First-principles data

compound	space group	system	theory	remark	result
orthorhombic AlCrO2Zr6	Amm2, #38	-	HSE06 hybrid DFT	-	density of electronic states g(E) within roughly 0.2 eV on either side of the Fermi level 0.510 states/eV per atom
PbGe4Se3Te2	I4mm	-	DFT (PBEsol)	doubtful: the gap is so narrow that the bands may be crossed or inverted	computed electronic band gap 0.09 eV
orthorhombic GeO8SiZr2	Pmma, #51	-	r2SCAN meta-GGA	-	volume 10.7 Å³ per atom
monoclinic BaCaGeS4	P2_1/m, #11	-1% uniaxial strain along [100]	r2SCAN meta-GGA	-	hole effective mass (harmonic mean over directions) 0.793 mₑ; E_strain 0.478 meV per atom; uniaxial stress (tension positive) -0.530 GPa